DFT results

Crystal  Symmetry  System  Method  Result
t-HfO2  -  pressure: 2 GPa  PET-MAD-S 1.6 (machine-learned potential)  lowest q = 0 optical phonon frequency ν_opt (minus sign if imaginary) 63.53 1/cm
Al3N4Y  #221  -  SevenNet-0 (machine-learned potential)  V/N 10.8 Å³/atom